Calculations on Mg2TaPd3 (space group P4/mmm) with r²SCAN yield a mean atomic volume of 15.7 Å³ per atom.